First-principles data

At the r2SCAN molecular dynamics level, a recoiling O atom in HfO2 (monoclinic baddeleyite structure, axes a < b < c, β = 99°, bonded to 3 Hf, 192-atom cell at 0 K, kicked along [-1 -0.35 0.36], 68° from pointing at a bonded neighbour, on a line that passes 0.8 Å from the Hf atom 3.5 Å ahead, one trajectory after a recoil of 35.7 eV) shows a number of vacant Hf sites left of 0.00, a number of vacant O sites left of 1, a number of atoms left out of place (interstitial, shifted or on another element's site) of 1, a number of atoms that took a like atom's site of 1 and a final distance of the struck atom from its site of 3.6 Å.